Simulation summary

cubic InP (space group F-43m), oxygen on the phosphorus sublattice at the In-core 90° Shockley partial dislocation, Burgers vector 1/6⟨112⟩, line along ⟨110⟩, glide plane (111), core structure: glide set, with the double-period reconstruction, one defect per 16.7 Å of line; r2SCAN meta-GGA; dNN(O), bulk, q = +1 2.35 angstrom; Löwdin atomic charge on O in the bulk (q = +1) -0.72 e
AlSb (space group F-43m), O on Sb's site at the Sb core of the 90° Shockley partial, Burgers vector 1/6⟨112⟩, line along ⟨110⟩, glide plane (111), core structure: glide set, with the double-period reconstruction, one defect per 17.5 Å of line; r2SCAN meta-GGA; nearest-neighbor distance of O at the dislocation core, charge state -1 1.86 angstrom; Löwdin charge on O at the dislocation core in charge state -1 -0.82 e; distance r from the core center, most stable site, charge state -1 1.0 angstrom; excess Voronoi volume, in the undecorated dislocation core, of the lowest-energy site for defect charge -1 4.7 %